Simulation summary

compound; symmetry; case; method; density of states within about 0.4 eV of the Fermi energy [states/eV per atom]
La4PtSeS2; P2/m; neutral S vacancy (site 2 of 2), 32-atom cell; GGA-PBEsol; 0.749